First-principles data

PBE+D3(BJ) predicts that monoclinic Hf2SSeTe2 in Cm (biaxially strained by -1% in the (100) plane) has a longest distance from Hf to its first shell of neighbours of 2.878 Å and a strain normal to the (100) plane of 0.441 %.